* Zr8N5 (R-3m): r2SCAN with the coupling to phonons Sommerfeld constant from r2SCAN with any spin-orbit coupling correction included 27.72 mJ/(mol K²)